Calculated properties

- LaSnO2Br (space group Cm, no. 8): N12 (remark: doubtful: it includes the strain energy of another functional's geometry) relative energy E_rel (reference: I4mm ordering) 19.04 meV/atom